Computed values

With hybrid DFT (HSE06), we obtain for the GaAgSeS(1 1 0) surface (space group Cc) (top layer Se, then Ga, from the bulk band edges) an electron affinity of 4.39 eV.

With hybrid DFT (HSE06), we obtain for the WMgO4(2 2 -1) surface (space group P2/c) (top layer 0.5 O (out of WMgO4), then MgWO3.5 (out of WMgO4) and WMgO4, from the bulk band edges) an electron affinity of 4.79 eV.

Calculations on the BeNa2GeO4(1 0 -2) surface (space group P2_1/c) (top layer Na, then O, from the bulk band edges) with hybrid DFT (HSE06) yield an electron affinity of 0.66 eV.

Calculations on the Al3GaN4(0 1 1) surface (space group Pm) (top layer Al2N2, then GaAlN2, from the bulk band edges) with DFT (r2SCAN) yield an electron affinity of 2.01 eV.

With r2SCAN+rVV10, we obtain for the C14H16Ag2F6N6O8S2(2 0 -1) surface (space group C2/m) (top layer F, then C, 2 F, 2 O, S, 2 H, OH, O, H, 2 H, CH2 and 3 C, from the bulk band edges) an electron affinity of 4.21 eV.

With hybrid DFT (HSE06), we obtain for the RhBiS(1 0 0) surface (space group P2_13) (top layer BiS, then Rh, from the bulk band edges) an electron affinity of 4.13 eV.

Calculations on the (001) surface of Y7ScO12 (space group C2/c) (ending in YO2 over YScO2, from the bulk band edges) with hybrid DFT (HSE06) yield an electron affinity of 0.54 eV.

With hybrid DFT (HSE06), we obtain for the (0001) surface of WSeS (space group P-3m1) (ending in Se over W, Se and S, from the bulk band edges) an electron affinity of 4.14 eV.

Calculations on the (10-4) surface of Mn3(AsO4)2 (space group P21/c) (ending in half a plane of O over half a plane of O and O, from the bulk band edges) with hybrid DFT (HSE06) yield an electron affinity of 4.23 eV.

With hybrid DFT (HSE06), we obtain for the (11-1) surface of As4Se2S3 (space group C2/c) (ending in Se over As, from the bulk band edges) an electron affinity of 4.22 eV.

With hybrid DFT (HSE06), we obtain for the SrTeO3(1 0 0) surface (space group P2_1/c) (top layer O, then Te, from the bulk band edges) an electron affinity of 1.19 eV.

With r2SCAN+rVV10, we obtain for the (001) surface of K3Os(SO2)(CN)4·H2O (space group P-1) (ending in H (out of NH) over H, O, 2 K, 2 N, O, 2 C, N (out of NH) and S, from the bulk band edges) an electron affinity of 2.28 eV.

Calculations on the SiS2(0 0 1) surface (space group P2_1/c) (top layer 2 S, then S, from the bulk band edges) with r2SCAN+rVV10 yield an electron affinity of 3.24 eV.

Calculations on the RhInO3(0 0 1) surface (space group Pnma) (top layer 2 O, then O, from the bulk band edges) with hybrid DFT (HSE06) yield an electron affinity of 3.45 eV.

With hybrid DFT (HSE06), we obtain for the Mg2SrO3(0 0 1) surface (space group Immm) (top layer SrO, then Mg, from the bulk band edges) an electron affinity of -0.26 eV.

Calculations on the HfAgYS4(0 1 1) surface (space group Imma) (top layer a half layer of Y, then Ag, from the bulk band edges) with hybrid DFT (HSE06) yield an electron affinity of 2.94 eV.

Calculations on the Cd3MgO4(1 0 0) surface (space group P-43m) (top layer a half layer of Cd, then 2 O, from the bulk band edges) with DFT (r2SCAN) yield an electron affinity of 4.49 eV.

Calculations on the Na3K2SiP3(1 0 1) surface (space group Pnma) (top layer Na, then P, from the bulk band edges) with hybrid DFT (HSE06) yield an electron affinity of 1.81 eV.

With DFT (r2SCAN), we obtain for the (30-1) surface of CdZnS2 (space group Cm) (ending in S over Cd2Zn2S3, from the bulk band edges) an electron affinity of 4.30 eV.

With hybrid DFT (HSE06), we obtain for the Nb2CuLaO7Br(0 0 1) surface (space group P4/mmm) (top layer a half layer of CuBr, then O, from the bulk band edges) an electron affinity of 5.96 eV.

With hybrid DFT (HSE06), we obtain for the (010) surface of Ta2Pt3S8 (space group Pbam) (ending in S over Pt and S, from the bulk band edges) an electron affinity of 4.85 eV.

Calculations on the TiAl4O8(7 1 -1) surface (space group C2/m) (top layer TiAl4O8, then TiAl4O8, from the bulk band edges) with hybrid DFT (HSE06) yield an electron affinity of 4.58 eV.

With hybrid DFT (HSE06), we obtain for the Be2Ge2As3P(1 1 -1) surface (space group C2) (top layer GeAs, then BeAs, from the bulk band edges) an electron affinity of 4.14 eV.

Calculations on the SrAs(10-11) surface (space group P-62m) (top layer a half layer of Sr, then As, from the bulk band edges) with hybrid DFT (HSE06) yield an electron affinity of 2.27 eV.

With DFT (r2SCAN), we obtain for the (101) surface of In2IrO6 (space group P42/mnm) (ending in InO over O, from the bulk band edges) an electron affinity of 5.60 eV.

With DFT (r2SCAN), we obtain for the (110) surface of GdCu2O4 (space group C2/c) (ending in half a plane of Cu over GdO, from the bulk band edges) an electron affinity of 4.88 eV.

With DFT (r2SCAN), we obtain for the Ti4SrBa3O12(1 0 0) surface (space group I4mm) (top layer a half layer of Ti4O8, then Ba3SrO4, from the bulk band edges) an electron affinity of 3.63 eV.

With DFT (r2SCAN), we obtain for the WAl2O6(10-10) surface (space group P-31m) (top layer AlO2, then WO2, from the bulk band edges) an electron affinity of 3.34 eV.

Calculations on the BaZnBO3F(11-22) surface (space group P-6) (top layer O, then O and BaZnBF, from the bulk band edges) with DFT (r2SCAN) yield an electron affinity of 1.71 eV.

Calculations on the MgAg2SiS4(1 1 2) surface (space group I-4) (top layer S, then 2 S, from the bulk band edges) with DFT (r2SCAN) yield an electron affinity of 4.24 eV.

With hybrid DFT (HSE06), we obtain for the Li3As(10-10) surface (space group P6_3/mmc) (top layer a half layer of Li, then Li2As, from the bulk band edges) an electron affinity of 2.07 eV.

Calculations on the wurtzite-derived MoZn3N4(0 0 1) surface (top layer 3 N, then Zn3Mo, from the bulk band edges) with hybrid DFT (HSE06) yield an electron affinity of 3.77 eV.